NbMoB4 (niobium molybdenum boride) (#191) by SevenNet-l3i5 (machine-learned potential) => G_Hill 89.93 GPa, polycrystalline Young's modulus (Hill) 244.7 GPa, elastic stiffness constant C11 454.6 GPa, elastic stiffness constant C12 239.5 GPa, elastic stiffness constant C13 209.8 GPa, elastic stiffness constant C33 409.8 GPa